DFT results

| formula | space group | system | functional | remark | phonon thermal conductivity in the a direction inside one 100 nm grain [W m⁻¹ K⁻¹] | lattice contribution to the thermal conductivity along b within one grain of size 100 nm [W m⁻¹ K⁻¹] | lattice thermal conductivity along the c axis within a single 100 nm grain [W m⁻¹ K⁻¹] |
|---|---|---|---|---|---|---|---|
| trigonal O$_{6}$SrTeV | P312 | at 600 kelvin | r2SCAN | - | 2.0 | 2.0 | 1.2 |
| tetragonal As$_{2}$CuLa$_{2}$O$_{2}$Rh | P$\bar{4}$m2 | at 300 kelvin | r2SCAN | metallic, and in good metals electrons carry most of the heat; the lattice part leaves out scattering by electrons, so may be too high | 2.8 | 2.8 | 0.45 |
| Sr2CaRhO6 | P21/c | at 600 K | r2SCAN | - | 1.3 | 1.2 | 1.4 |
| triclinic Cu$_{2}$Na$_{2}$O$_{11}$Si$_{4}$ | P$\bar{1}$ | at 600 kelvin | r2SCAN | - | 2.2 | 1.7 | 1.1 |